We ran r2SCAN+U+rVV10 on RbCrCl3 [No. 2] and found that its 44 component of the elastic stiffness tensor in Voigt notation is 12.0 GPa, its 55 component of the elastic stiffness tensor in Voigt notation is 5.7 GPa, its 66 component of the elastic stiffness tensor in Voigt notation is 3.3 GPa, its 14 component of the elastic stiffness tensor in Voigt notation is -0.3 GPa, its 15 component of the elastic stiffness tensor in Voigt notation is 5.4 GPa and its 16 component of the elastic stiffness tensor in Voigt notation is -4.7 GPa.

When wurtzite-stannite Ag2HgSnSe4 is calculated with r2SCAN+rVV10, the 44 component of the elastic stiffness tensor in Voigt notation is 10.0 GPa, the 55 component of the elastic stiffness tensor in Voigt notation is 9.1 GPa and the 66 component of the elastic stiffness tensor in Voigt notation is 7.9 GPa.

We ran r²SCAN on LaSb3O9 [No. 63] and found that its 44 component of the elastic stiffness tensor in Voigt notation is 86.4 GPa, its 55 component of the elastic stiffness tensor in Voigt notation is 18.9 GPa and its 66 component of the elastic stiffness tensor in Voigt notation is 47.8 GPa.

We ran r²SCAN on Hf2WPd [No. 123] and found that its 11 component of the elastic stiffness tensor in Voigt notation is 253 GPa, its 12 component of the elastic stiffness tensor in Voigt notation is 148 GPa, its 13 component of the elastic stiffness tensor in Voigt notation is 125 GPa, its 33 component of the elastic stiffness tensor in Voigt notation is 235 GPa, its 44 component of the elastic stiffness tensor in Voigt notation is 66.2 GPa and its 66 component of the elastic stiffness tensor in Voigt notation is 69.2 GPa.